Calculated properties

crystal  case  functional  remark  ΔE relative to the polar Pca2_1 film [meV per formula unit]
antipolar orthorhombic Pbca ZrO2 with a calcium cation fraction of 3.12% and a compensating oxygen-vacancy concentration of 1.56% of O sites  clamped to the polar phase's (001) plane at -3% biaxial strain, in its own lowest orientation, one quasi-random Zr31CaO63 cell  PBEsol  not checked against measurements  -78.4
Mg-doped, O-deficient tetragonal ZrO2 (P42/nmc) with Mg on 3.12% of cation sites and compensating vacancies on 1.56% of O sites  clamped to the polar phase's (111) plane at -2% biaxial strain, in its own lowest orientation, one quasi-random Zr31MgO63 cell  LDA  the same calculation in r2SCAN+rVV10 missed its lab check  -21.3
Ti-substituted Pbca Hf0.5Zr0.5O2 (antipolar orthorhombic), Ti/(all cations) = 6.25%  clamped to the polar phase's (001) plane at -2% biaxial strain, in its own lowest orientation, one quasi-random Hf15Zr15Ti2O64 cell  r2SCAN+rVV10  not checked against measurements  -40.3
polar Pca2₁ phase of ZrO2 with 6.25 cat.% Sc and compensating vacancies on 1.56% of O sites  clamped to the polar phase's (001) plane at -3% biaxial strain, in its own lowest orientation, one quasi-random Zr30Sc2O63 cell  r2SCAN+rVV10  not checked against measurements  -61.6